| Compound | Space group | observed | Method | Formation energy [eV per atom] |
|---|---|---|---|---|
| sulvanite-type Cu3NbTe4 | P-43m | - | HSE06 | -0.43 |
| HfZrSb | No. 62 | - | r²SCAN | -0.65 |
| Be2TiO4 | Cmce | - | r²SCAN | -2.96 |
| SbAs | No. 198 | - | r2SCAN+rVV10 | 0.04 |
| Sr3W2O9 | C2/c | - | r2SCANh | -2.90 |
| cubic GeTe | Fm-3m | GeTe (R3m): formation enthalpy -7.8 kcal/mol (298 K) | r2SCAN+rVV10 | -0.02 |
| RbCuAl2Te4 | No. 40 | - | r2SCAN+rVV10 | -0.65 |
| Cu2HgTiTe4 | No. 111 | - | r²SCAN | -0.43 |